Simulation summary

MoSeTe in No. 164 (-2.4% (0001) biaxial strain) was studied in PBE0@PBE, where its calculated E_g equals 1.63 eV. Within GGA-PBEsol, Sr2CdMoS6 in I4/m is found to have a mean atomic volume of 22.0 Å3/atom. Li4CoZnIn2 in No. 160 was studied in GGA-PBEsol, where its calculated E_g equals 0.00 eV. LaPt5 in No. 191 (under +1.8% shear between [1-100] and [11-20]) was studied in PET-OMAD-S (machine-learned potential), where its strain energy per atom equals 1.047 meV per atom and its shear stress τ equals 1.040 GPa.